formula; space group; observed; theory; result
CdCl2-type magnesium chloride; -; -; DFT-LDA; "G_H 13.87 GPa; VRH Young's modulus 35.14 GPa; C11 77.01 GPa; C12 20.17 GPa; C13 9.68 GPa"
HfSiS; #129; -; GGA-PBEsol; "G_H 99.44 GPa; VRH Young's modulus 243.3 GPa; C11 266.1 GPa; C12 94.49 GPa; C13 83.17 GPa; C33 266.5 GPa"
rock-salt CsF; Fm-3m; shear modulus 9.61 GPa (NaCl structure, polycrystal, 298 K, Voigt-Reuss-Hill average of single-crystal constants, from single-crystal elastic constants), Young's modulus 25.41 GPa (NaCl structure, polycrystal, 298 K, Voigt-Reuss-Hill average of single-crystal constants, from single-crystal elastic constants), C11 50.8 GPa (300 K), C12 15.4 GPa (rocksalt), C44 7.03 GPa (NaCl structure), Poisson's ratio 0.323 (NaCl structure, polycrystal, 298 K, Voigt-Reuss-Hill average of single-crystal constants, from single-crystal elastic constants); MACE-MPA-0+D3(BJ) (machine-learned potential); "G_H 10.86 GPa; VRH Young's modulus 28.31 GPa; C11 44.14 GPa; C12 13.98 GPa; C44 8.69 GPa; Hill-averaged Poisson ratio 0.304"
ordered Cd0.5Zn0.5Se; #160; -; GGA-PBE; "G_H 19.46 GPa; VRH Young's modulus 51.58 GPa; C11 77.39 GPa; C12 34.50 GPa; C13 31.99 GPa"
cubic barium titanate; #221; "Young's modulus 120 GPa (cubic, ceramic, above Tc), C11 214 GPa (cubic), C12 140 GPa (cubic), C44 119 GPa (cubic); BaTiO3 (P4mm): shear modulus 38 GPa (ceramic, 298 K, about 99% dense, ultrasonic)"; GGA-PBEsol; "G_H 116.4 GPa; VRH Young's modulus 287.2 GPa; C11 319.1 GPa; C12 110.1 GPa; C44 125.1 GPa"
Sn2ZrPbO6; #123; -; SevenNet-l3i5 (machine-learned potential); "G_H 51.38 GPa; VRH Young's modulus 137.2 GPa; C11 208.8 GPa; C12 129.7 GPa; C13 84.54 GPa; C33 236.9 GPa"
PrMn3C2; #191; -; PET-OMat-S (machine-learned potential); "G_H 93.73 GPa; VRH Young's modulus 242.8 GPa; C11 317.7 GPa; C12 177.6 GPa; C13 126.2 GPa; C33 292.0 GPa"
In6N5P; #8; -; PET-OMat-S (machine-learned potential); "G_H 43.66 GPa; VRH Young's modulus 114.8 GPa; Hill-averaged Poisson ratio 0.315; Vickers hardness (empirical model) 6.592 GPa; aggregate compressional wave velocity V_P 5.091 km s⁻¹; aggregate shear-wave velocity V_S 2.648 km s⁻¹"